Task: estimate the r²SCAN result for triclinic Np₂Li₆O₇ (#2).
Answer: magnitude of the spin contribution to the neptunium magnetic moment in the presence of SOC 2.39 μ_B

Q: What does r²SCAN give for triclinic Sn₃Mn (#2)?
A: The magnitude of the spin contribution to the manganese magnetic moment in the presence of SOC is 3.76 μ_B.

Q: What does r2SCAN+U give for CeHg2In3Cl6 (C2/m)?
A: The magnitude of the spin contribution to the cerium magnetic moment in the presence of SOC is 0.98 μ_B and the total spin magnetic moment with spin-orbit coupling is 0.99 μB per formula unit.

Task: estimate the r²SCAN result for monoclinic NpSrLi₂F₈ (#5).
Answer: magnitude of the spin contribution to the neptunium magnetic moment in the presence of SOC 2.49 μ_B and total spin magnetic moment with spin-orbit coupling 2.87 μB per formula unit

Q: What does r2SCAN+U give for trigonal Np₂LaRb₃O₉ (#164)?
A: The magnitude of the spin contribution to the neptunium magnetic moment in the presence of SOC is 1.00 μ_B.

Q: What does r2SCAN+rVV10 give for orthorhombic Au₂Cl₃ (#43)?
A: The magnitude of the spin contribution to the gold magnetic moment in the presence of SOC is 0.22 μ_B.

Task: estimate the r²SCAN result for tetragonal Sn₆ScPu (#123).
Answer: magnitude of the spin contribution to the plutonium magnetic moment in the presence of SOC 5.03 μ_B

Q: What does r2SCAN+rVV10 give for rhombohedral UAc₂LiSe₆ (#146)?
A: The magnitude of the spin contribution to the uranium magnetic moment in the presence of SOC is 1.18 μ_B.

Task: estimate the r²SCAN result for YbAgGe (P-62m).
Answer: magnitude of the spin contribution to the ytterbium magnetic moment in the presence of SOC 0.24 μ_B and total spin magnetic moment with spin-orbit coupling 0.30 μB per formula unit

Task: estimate the r²SCAN result for B2 HfCo (Pm-3m).
Answer: magnitude of the spin contribution to the hafnium magnetic moment in the presence of SOC 0.18 μ_B, magnitude of the spin contribution to the cobalt magnetic moment in the presence of SOC 1.44 μ_B and total spin magnetic moment with spin-orbit coupling 0.98 μB per formula unit

Q: What does r²SCAN give for tetragonal Pd₂USi₂ (#139)?
A: The magnitude of the spin contribution to the uranium magnetic moment in the presence of SOC is 2.19 μ_B.

Task: estimate the r²SCAN result for hexagonal SnCoGdH₂ (#194).
Answer: magnitude of the spin contribution to the gadolinium magnetic moment in the presence of SOC 6.95 μ_B, magnitude of the spin contribution to the cobalt magnetic moment in the presence of SOC 0.41 μ_B and total spin magnetic moment with spin-orbit coupling 7.69 μB per formula unit

Q: What does r²SCAN give for tetragonal Al₂AuIr₂FeTi₂ (#115)?
A: The magnitude of the spin contribution to the iron magnetic moment in the presence of SOC is 2.10 μ_B.

Task: estimate the r2SCAN+rVV10 result for monoclinic CrCuSrTe₃ (#11).
Answer: magnitude of the spin contribution to the chromium magnetic moment in the presence of SOC 3.20 μ_B

Q: What does r2SCAN+rVV10 give for monoclinic HfPuBr₆ (#12)?
A: The magnitude of the spin contribution to the plutonium magnetic moment in the presence of SOC is 4.97 μ_B and the magnitude of the spin contribution to the hafnium magnetic moment in the presence of SOC is 0.27 μ_B.

Task: estimate the r²SCAN result for hexagonal ReCeH₉ (#194).
Answer: magnitude of the spin contribution to the cerium magnetic moment in the presence of SOC 1.26 μ_B and total spin magnetic moment with spin-orbit coupling 1.86 μB per formula unit